Computed values

| Compound | Space group | Method | Result |
|---|---|---|---|
| K2Co2O5 | #63 | r²SCAN | theoretical minimum direct band gap 1.47 eV |
| CaCu2MnTc4O12 | #71 | r2SCAN+U+rVV10 | energy gain of the lowest magnetic state found (collinear or noncollinear) over the trial's own order 9.8 meV per magnetic atom; non-collinear energy gain ΔE at fixed cell and atomic positions 6.3 meV per magnetic atom; angle between the closest noncollinear magnetic moments 113 deg; energy gain of noncollinear order over the lowest collinear state 9.8 meV per magnetic atom; noncoplanar energy gain ΔE vs. the lowest collinear or coplanar spin arrangement 0.0 meV per magnetic atom; ΔE = E(FM) − E(lowest order, noncollinear included) 199 meV per magnetic atom |
| La2Fe3Ga14 | #107 | r²SCAN | site magnetic moment (max.) 2.35 Bohr magnetons; volume magnetization μ0M 0.00 T; spin polarization ratio at the Fermi energy (absolute value) 0.00 %; energy advantage of parallel spin alignment over the best alternative arrangement -101 meV per magnetic atom |
| AgCuInGaS4 | #82 | r²SCAN | ΔHf -0.64 eV per atom |
| BaTcO3 | #186 | r²SCAN | ΔHf -2.40 eV per atom |
| LuCuO3 | #161 | r2SCAN+U | theoretical density 8.79 g/cm³ |
| Cu5AgP2 | P4/nmm | r2SCAN+rVV10 | theoretical density 7.48 g/cm³; decomposition energy (negative if stable) 24 meV atom⁻¹; atomization energy per atom 3.93 eV per atom; total density of states (TDOS) at EF 0.36 per eV per atom |
| Sr2Zn2TiN4 | #14 | r²SCAN | magnetization M 0.00 μB per atom |
| Zr2FeN | #194 | r²SCAN | magnetization M 0.30 μB per atom |
| NiCuCd2Zn2 | #12 | r2SCAN+rVV10 | shear modulus 50 GPa; Young's modulus (Y) 132 GPa |
| AlSbO3S | #2 | r2SCAN+rVV10 | theoretical density 4.16 g/cm³; decomposition energy (negative if stable) 42 meV atom⁻¹; atomization energy per atom 5.03 eV per atom |
| chalcopyrite BeSiAs2 | - | r²SCAN | volume per atom 18.9 Å3/atom |
| Mg3MoN4 (10-1) surface | #2 | r²SCAN | IP 4.70 eV |
| Co2Ni4B | P2/c | r²SCAN | ΔHf -0.07 eV per atom |
| NbMnAuSnSi | #12 | r²SCAN | site magnetic moment (max.) 3.68 Bohr magnetons; volume magnetization μ0M 0.00 T; spin polarization ratio at the Fermi energy (absolute value) 0.00 %; energy advantage of parallel spin alignment over the best alternative arrangement -24 meV per magnetic atom |
| NiFe3O5F | #5 | r2SCAN+U | incompressibility 194 GPa |